DFT results

formula; system; functional; remark; IR band intensity per simulation cell (electric field along the surface normal) [km/mol]
α-cristobalite SiO2(101) with 4.9 single silanols per nm²; "band of the C-O stretch of CO bonded to Ru (the higher in wavenumber of 2 such; one mode per cell) at the reacting site after the step O-H* + RuCpEt(CO)2 → O-Ru(C5H5)(CO)2* + C2H6, 1.6 nm² cell"; DFT-PBEsol; "not checked against measurements; the product may have lower forms"; 0.0